Q: What does rVV10 give for Se substituting for Cl in VOCl in Pmmn (under +1.5% of biaxial strain in the (001) plane, 25% Se)?
A: The lattice constant a is 3.429 Å, the lattice constant b is 3.790 Å, the lattice constant c is 7.845 Å, the mean distance from the doped site to its 2 nearest neighbours is 2.363 Å and the change in volume per atom is 1.932 %.

Q: What does r2SCAN give for a substitutional Hf impurity at the Nb site (HfNb) (site 1 of 2) in monoclinic TiNb$_{2}$TaC$_{4}$ in P2/m, monoclinic (25% Hf doping)?
A: The lattice constant a is 5.467 Å, the lattice constant b is 3.156 Å, the lattice constant c is 5.463 Å, the mean distance from the doped site to its 6 nearest neighbours is 2.258 Å and the change in volume per atom is 1.291 %.